{"formula": "Ga3PAs2", "sg": "P3m1", "case": "(11-20) surface, 9.9 Å film", "xc": "DFT-PBEsol", "mean distance to the nearest neighbour [Å]": 2.386, "distance between the film's outermost nuclei [Å]": 8.494, "shortest distance between two atoms [Å]": 2.318}